Simulation summary

Crystal  Case  Method  Result
monoanion [PO2(OH)2]⁻ in water solution  four-coordinate tetrahedral, total spin 0  ωB97M-V/SMD//B3LYP-D4 with no outer waters  E_HOMO -10.178 eV; LUMO eigenvalue (state may have diffuse character) 0.927 eV; solvation free energy (continuum model) -311.0 kJ/mol; dipole moment in the center-of-mass frame 6.64 D
aqueous [B(C2O4)(OH)2]⁻  tetrahedral, singlet, ligand bound by 2 carboxyl O; ligand, in any protonation state: oxalate  ωB97M-V/SMD//B3LYP-D4 with no outer waters  E_HOMO -10.337 eV; LUMO eigenvalue (state may have diffuse character) 0.809 eV; solvation free energy (continuum model) -250.0 kJ/mol; dipole moment in the center-of-mass frame 6.16 D
[La(C4H4O6)(H2O)7]+ in water  capped square antiprismatic, singlet, ligand bound by 2 carboxyl O, protonated at alcohol O ×2; ligand, in any protonation state: L-tartrate  ωB97M-V/SMD//B3LYP-D4 with no outer waters  E_HOMO -9.682 eV; LUMO eigenvalue (state may have diffuse character) 0.323 eV; solvation free energy (continuum model) -582.1 kJ/mol; dipole moment in the center-of-mass frame 33.31 D
[Zn(C4H4O6)(H2O)5]⁰(aq)  octahedral, singlet, ligand bound by 1 carboxyl O, protonated at alcohol O ×2; ligand, in any protonation state: L-tartrate  ωB97M-V/SMD//B3LYP-D4 with no outer waters  E_HOMO -9.807 eV; LUMO eigenvalue (state may have diffuse character) 0.432 eV; solvation free energy (continuum model) -261.5 kJ/mol; dipole moment 23.06 D
[Fe(C2H4NO2)(H2O)4]+ in water  octahedral, quintet, ligand bound by 1 amine N and 1 carboxyl O; ligand, in any protonation state: glycinate  ωB97M-V/SMD//B3LYP-D4 with no outer waters  E_HOMO -8.550 eV; LUMO eigenvalue (state may have diffuse character) 0.449 eV; solvation free energy (continuum model) -471.1 kJ/mol; dipole moment in the center-of-mass frame 23.27 D
MoO3(C2H4O2)²⁻ (aq)  distorted trigonal bipyramidal, singlet, ligand bound by 2 alcohol O; ligand, in any protonation state: ethylene glycol  ωB97M-V/SMD//B3LYP-D4 with no outer waters  E_HOMO -8.988 eV; LUMO eigenvalue (state may have diffuse character) 1.121 eV; solvation free energy (continuum model) -902.5 kJ/mol; dipole moment in the center-of-mass frame 7.56 D
C4H4O5²⁻ in aqueous solution  singlet, protonated at alcohol O; ligand, in any protonation state: L-malate  ωB97M-V/SMD//B3LYP-D4 with no outer waters  E_HOMO -9.308 eV; LUMO eigenvalue (state may have diffuse character) 1.090 eV; solvation free energy (continuum model) -828.4 kJ/mol; dipole moment in the center-of-mass frame 3.15 D
aqueous [V(OH)(H2O)5]²⁺  octahedral, triplet  ωB97M-V/SMD//B3LYP-D4 with no outer waters  E_HOMO -9.933 eV; LUMO eigenvalue (state may have diffuse character) -0.239 eV; solvation free energy (continuum model) -943.4 kJ/mol; dipole moment in the center-of-mass frame 6.07 D